Q: What does r2SCAN + T-matrix and Boltzmann transport give for hydrogen on a lattice site in C (space group Fd-3m, #227) (neutral, off-center H, 1 unpaired electron, defect concentration 1×10²⁰ cm⁻³) (remark: this method missed its lab check; leaves out scattering by the defect's spin or reorientation)?
A: The phonon thermal conductivity at 300 K with the defect's mass mismatch but unchanged force constants is 1660 W/(m·K) and the LTC at 300 K with the defect modelled solely by changes in interatomic force constants is 635 W/(m·K).